First-principles data

silver iron fluoride AgFeF4 (Cmcm), Mn on the Fe site, on 1 of 6 sublattice sites | HSE12s (remark: not the ground state) | calculated largest spacing between adjacent energy levels near the Fermi level: 4.262 eV | calculated E_gap (HOMO-LUMO): 4.262 eV | M_tot per cell: 29 μB | highest spin magnetic moment among all atomic sites: 4.344 μB
magnesium vanadium oxide MgVO3 (Cmcm), Nb on the vanadium site, on 1 of 8 sublattice sites | HSE (remark: doubtful) | calculated largest spacing between adjacent energy levels near the Fermi level: 2.098 eV
MgCu2SiSe4 (I-42m), (100) surface, 8.5 Å film | GAM (remark: doubtful: the cells may differ in a second way, such as a distortion that only some of them made, so their differences needn't come from the stated change) | conduction band minimum below the vacuum level: 4.45 eV
cesium potassium sulfide CsKS (P4/nmm) | HSE | volume: 36.4 Å3/atom
Mg3Pd2Ag3 intermetallic (P-62m) | GGA-PBEsol | elastic stiffness c33: 104.0 GPa | elastic stiffness c44: 38.29 GPa | Voigt-Reuss-Hill Poisson ratio ν_VRH: 0.337 | longitudinal sound velocity vl (polycrystalline): 4.218 km/s | polycrystalline transverse sound velocity: 2.092 km/s | Debye temperature ΘD from the average sound velocity: 273.0 K
Ga3AlP3As (100) (Pmm2), t_film = 9.7 Å | r²SCAN | conduction band minimum below the vacuum level: 4.36 eV
strontium calcium oxide Sr5CaO6 (C2/m) | HSE12 | calculated band gap Eg: 5.28 eV
TiAl intermetallic (Pmma), Hf on the Ti site (next to 6 Al and 6 Ti), on 1 of 16 sublattice sites | r2SCAN+rVV10 | substitution energy: 0.35 eV
iridium bismuth antimonide IrBiSb (P-1), neutral Bi antisite on the Sb site, 36-atom supercell, referenced to the pure elements | DFT-LDA (remark: doubtful: it includes the strain energy of another functional's geometry) | E_f: 0.64 eV
CeTeCl, (001) thin film, thickness ≈ 8 Å | r²SCAN | net magnetization: 0.33 μB/atom
barium calcium sulfide Ba2CaS3 (Immm) | HSE | formation energy from the elements: -2.24 eV/atom
Mg2Sc2Au2AgZn (P-4m2), neutral Ag antisite on the Au site (site 2 of 2), 32-atom supercell, referenced to the pure elements | rev-vdW-DF2 (remark: doubtful: it includes the strain energy of another functional's geometry) | E_f: 1.08 eV
lanthanum yttrium lutetium oxide La3YLu4O12 (Pm) | r²SCAN | hole effective mass (harmonic mean over directions): 1.151 mₑ
Ga4P3Sb (R3m), neutral P vacancy (site 2 of 3), 32-atom cell, from the pure elements | GGA-PBEsol (remark: doubtful) | E_f: 2.75 eV
MoPd9Ag2 intermetallic (P4/mmm), In on the Ag site, on 1 of 4 sublattice sites | OFR2 | near-Fermi-level density of states (DOS, window half-width ≈ 0.4 eV): 0.913 states/eV per atom
manganese tin sulfide MnSnS4, neutral Sn-site vacancy in a sheet, 36-atom simulation cell | GGA-PBEsol | work function: 6.01 eV
Mo6C2AsP (Amm2) | r²SCAN | avg. distance from P to its 8 NNs: 2.534 angstrom
K4Li2AlGaP4 (I222) | r²SCAN | hole effective mass (harmonic mean over directions): 1.974 mₑ | formation energy referenced to the Ibam phases of K2LiAlP2 and K2LiGaP2: 1.029 meV atom⁻¹
MgSnZn2O4 (Cm), neutral Zn-on-Sn antisite, 32-atom cell, from the pure elements | r2SCAN+D3(BJ) | E_f: -1.51 eV
H2MgHgO2F2 (Pm) | GGA-PBEsol | volume: 10.5 Å3/atom
In2Al4AsSb5 (P1), neutral Al vacancy (site 3 of 4), 24-atom cell | HSE | calculated largest spacing between adjacent energy levels near the Fermi level: 0.461 eV | calculated E_gap (HOMO-LUMO): 0.000 eV
CaLa2Pd2 (P4/mbm), (100) surface, 11.9 Å film | WC | work function: 1.91 eV
Pd2InAl intermetallic (P4/mmm) | GGA-PBEsol | calculated band gap Eg: 0.00 eV
Ta2NiGe (P21/m), (010) surface, 7.2 Å film | r2SCAN+rVV10 | near-Fermi-level density of states (DOS, window half-width ≈ 0.2 eV): 0.804 states/eV per atom